{"formula": "IrNiSi2", "sg": "Pmm2", "case": "neutral Ir vacancy, 32-atom cell", "xc": "DFT (PBEsol)", "electronic density of states near the Fermi level (within about 0.4 eV) [states/eV per atom]": 0.268}
{"formula": "MnTe", "sg": "P63/mmc", "case": "(11-20) surface, 6.1 Å film", "xc": "DFT-LDA", "electronic density of states near the Fermi level (within about 0.4 eV) [states/eV per atom]": 1.223, "spin polarization near the Fermi level [%]": -44.23, "max. atomic spin moment m_s [μ_B]": 2.609}
{"formula": "LaRhIn5", "sg": "P4/mmm, tetragonal", "case": "Pb atom occupying an In lattice site (12-fold site), 1 of 20 replaced", "xc": "DFT (PBEsol)", "electronic density of states near the Fermi level (within about 0.4 eV) [states/eV per atom]": 0.426}
{"formula": "NbMoSSe3", "sg": "P3m1", "xc": "GFN1-xTB (tight binding)", "remark": "doubtful: it relaxed to a cell whose proportions differ from the given one's by over 8%", "electronic density of states near the Fermi level (within about 0.4 eV) [states/eV per atom]": 0.533}
{"formula": "IrPt2Cu3", "sg": "P3m1", "case": "Ga substituting for Pt (next to 6 Cu and 6 Pt), 25% Ga", "xc": "r2SCAN meta-GGA", "electronic density of states near the Fermi level (within about 0.4 eV) [states/eV per atom]": 0.651, "spin polarization near the Fermi level [%]": -9.20, "max. atomic spin moment m_s [μ_B]": 0.728}
{"formula": "WMo2", "sg": "I4/mmm, tetragonal", "xc": "DFT (PBEsol)", "electronic density of states near the Fermi level (within about 0.4 eV) [states/eV per atom]": 0.590}
{"formula": "W2C", "sg": "P-31m", "case": "S substituting for C (site 1 of 2), 1 in 9", "xc": "vdW-DF-C09", "electronic density of states near the Fermi level (within about 0.4 eV) [states/eV per atom]": 0.465}
{"formula": "Si2CGe", "sg": "R3m, rhombohedral", "case": "neutral C-on-Si antisite (next to 1 C), cell size N_atoms = 28", "xc": "DFT (PBEsol)", "electronic density of states near the Fermi level (within about 0.4 eV) [states/eV per atom]": 0.091}
{"formula": "NbWS4", "case": "sheet", "xc": "GFN1-xTB (tight binding)", "electronic density of states near the Fermi level (within about 0.4 eV) [states/eV per atom]": 0.574}
{"formula": "BaFe2Se3", "sg": "Cmcm", "xc": "DFT-LDA", "electronic density of states near the Fermi level (within about 0.4 eV) [states/eV per atom]": 0.696}
{"formula": "tungsten phosphide", "sg": "P-6m2, hexagonal", "case": "neutral C interstitial defect, cell size N_atoms = 36", "xc": "WC", "electronic density of states near the Fermi level (within about 0.4 eV) [states/eV per atom]": 0.396}
{"formula": "L12 Fe3Ni", "sg": "Pm-3m", "xc": "SCAN", "electronic density of states near the Fermi level (within about 0.4 eV) [states/eV per atom]": 0.928, "spin polarization near the Fermi level [%]": -71.76, "max. atomic spin moment m_s [μ_B]": 2.846}